Calculated properties

Crystal	Space group	Case	Method	Result
Co3Ni5Si4	P3m1	-	SevenNet-l3i5 (machine-learned potential)	lowest zone-center optical phonon frequency (negative if imaginary) 75.29 1/cm
RbAlPH	P63mc	-	DFT-PBEsol	lowest zone-center optical phonon frequency (negative if imaginary) 62.87 1/cm; mean clamped-ion dielectric constant 5.553; direction-averaged n(0) 2.357; double refraction (ne − no) -0.367
CsKNaP	P-3m1	-	DFT (r2SCAN)	lowest zone-center optical phonon frequency (negative if imaginary) 42.58 1/cm
Na4HgP2	R-3m	-1.5% uniaxial strain along [0001]	DFT-PBEsol	lowest zone-center optical phonon frequency (negative if imaginary) 37.15 1/cm
In2BiS	P4/mmm	-	hybrid DFT (HSE06)	lowest zone-center optical phonon frequency (negative if imaginary) -98.87 1/cm
In2SnC	P6_3/mmc	-	DFT-PBEsol	lowest zone-center optical phonon frequency (negative if imaginary) 34.92 1/cm
Tl4S5Te	I4/m	-	SevenNet-l3i5 (machine-learned potential)	lowest zone-center optical phonon frequency (negative if imaginary) -153.4 1/cm
ordered Sc0.5Ga0.5N	R-3m	at the lattice parameters of InGaN2	DFT-PBEsol	lowest zone-center optical phonon frequency (negative if imaginary) 89.22 1/cm
CaNi2Pd2Pb6	Amm2	-	PET-OMat-S (machine-learned potential)	lowest zone-center optical phonon frequency (negative if imaginary) 36.46 1/cm
zirconium silicon selenide	P4/nmm	-	DFT-PBEsol	lowest zone-center optical phonon frequency (negative if imaginary) 114.7 1/cm
TiMoCN	P4/mmm	on the lattice of TiZrCN	optB88-vdW	lowest zone-center optical phonon frequency (negative if imaginary) 103.9 1/cm
Ni2AgCu2	I4mm	-	PET-OMat-S (machine-learned potential)	lowest zone-center optical phonon frequency (negative if imaginary) 90.92 1/cm
HfCuGeSi	P4/nmm	-	MACE-MPA-0 (machine-learned potential)	lowest zone-center optical phonon frequency (negative if imaginary) 83.43 1/cm
Mn2SnAl	P4/mmm	-	DFT-PBEsol	lowest zone-center optical phonon frequency (negative if imaginary) 162.4 1/cm
Ba2ScNbO6	Amm2	-3% equibiaxial strain in (010)	DFT-PBEsol	lowest zone-center optical phonon frequency (negative if imaginary) 84.13 1/cm
InLaPd2	R-3m	-	PET-MAD-S 1.6 (machine-learned potential)	lowest zone-center optical phonon frequency (negative if imaginary) 67.05 1/cm
AgYIn2I6	R3	-	SevenNet-l3i5 (machine-learned potential)	lowest zone-center optical phonon frequency (negative if imaginary) 23.07 1/cm
CoPtNi2Si5	Imm2	-	PET-OMat-S (machine-learned potential)	lowest zone-center optical phonon frequency (negative if imaginary) 28.33 1/cm
Sr2ScBiSn2O9	Cmmm	-	MACE-MPA-0 (machine-learned potential)	lowest zone-center optical phonon frequency (negative if imaginary) -189.8 1/cm
Sr2ZrTaO6	Fm-3m	-	DFT-PBEsol	lowest zone-center optical phonon frequency (negative if imaginary) -135.3 1/cm
C3H6N8O	P2_1/c	under 2 GPa	rVV10	lowest zone-center optical phonon frequency (negative if imaginary) 58.13 1/cm
SrNi3B	Imma	-	hybrid DFT (HSE06)	lowest zone-center optical phonon frequency (negative if imaginary) 112.9 1/cm
UHg2	P6/mmm	-	DFT-PBEsol	lowest zone-center optical phonon frequency (negative if imaginary) 49.62 1/cm
Ba2RhPdSn4	Amm2	-	PET-OMat-S (machine-learned potential)	lowest zone-center optical phonon frequency (negative if imaginary) 50.58 1/cm